When Ge on Ga's site next to a vacancy of Ga in β-Ga2O3 [C2/m] (charge 0, spin 1, on the Ga site with 4 O at a mean 1.84 Å and the Ga site with 4 O at a mean 1.84 Å, about C2h symmetry, nucleus: Ge with 6 O at 1.90 to 1.93 Å, part of the defect, 3.72 Å from the atom with the most spin) is calculated with r²SCAN on HSE06 geometries, the quadrupole coupling eQVzz/h of ⁷³Ge is -13.2 MHz and the net spin on the atom (in its Voronoi cell) is -0.001 electrons.

We ran r²SCAN+rVV10 on a vacuum-separated Hf₀.₅Zr₀.₅O₂ (110) slab containing 6 cation planes and constructed from the tetragonal structure (space group P42/nmc) (3.6 x 3.6 x 5.2 Å reference cell for hkl, interleaved Hf and Zr planes, top and bottom surfaces each with 1 NH₃ adsorbed per 26 Å² cell) (remark: the same calculation in HSE06 missed its lab check; it may have no barrier to the lower form; sensitive to the arrangement of H; only metastable; the k-mesh can miss a band edge) and found that its ionisation energy (from the bulk band edge, mean of both faces) is 6.71 eV.

We ran DFT-PBEsol on the Σ19 (532)[-111] symmetric tilt grain boundary in rock-salt TiN (remark: not checked against measurements) and found that its work of separation is 2.92 J/m².

When an Al atom (bonded to 2 C and Cl, and to O of the surface) of intact adsorbed AlMe2Cl on amorphous Al₂O₃ with 7.2 OH groups/nm² (coverage = 0.90/nm2) is calculated with r²SCAN ΔSCF on r²SCAN+rVV10 geometries (remark: its lab check passed, but had no case like this; one small patch, and a learned potential made the glass; the surface is metastable, as it has a lower form; its calibration, in a metal, may not carry over; a bond of the surface opens), the core-level Al 2p3/2 binding energy (from the vacuum level of the adsorbate-free surface, calibrated to one measured line) is 78.47 eV.

We ran r²SCAN+rVV10//rev-vdW-DF2 on cleavage of hydrogen from surface-bound CH₃CH₂CHC, with CH₃CHCHC and H both staying adsorbed, on RuAl(100) terminated by aluminum (remark: the same calculation in rev-vdW-DF2 missed its lab check) and found that its activation barrier from the adsorbed reactant is 1.31 eV.

We ran rev-vdW-DF2//r²SCAN+rVV10 on the reaction NH2* + BuSH → SBu* + NH3 (BuSH = butanethiol) on (001)-oriented monoclinic HfO₂ with an aminated surface of 3.8 NH₂ bridges and 3.8 OH bridges per nm² (1.06 nm² periodic slab model) (remark: r2SCAN+rVV10 missed its lab check on barriers; the slab has a lower form) and found that its activation barrier (from the adsorbed state) is 0.45 eV and its transition-state energy (relative to the separated reactants) is -0.24 eV.

When gaseous CoS⁺ (quintet, cation of: cobalt monosulfide) is calculated with PBE0-D3(BJ)//ωB97X-D3(BJ) (remark: the triplet is spin-contaminated, so the true gap may differ much), the electronic energy of the triplet relative to the quintet is 0.37 eV.

We ran hybrid DFT (HSE06) on Ag_Ga in CuAu-ordered Ga₀.₅Al₀.₅As (ordered alloy) (remark: less sure for a partly filled d or f shell; a charge may not be stable) and found that its transition level above valence band (+1/0) is 0.01 eV and its transition level below conduction band (+1/0) is 1.83 eV.